Calculations on the (110) surface plane of monoclinic Rb2TeO2F4 (space group C2/m) (5.2 Å thick layer) with HISS (remark: doubtful: it includes the strain energy of another functional's geometry) yield a surface energy of 0.17 J/m2.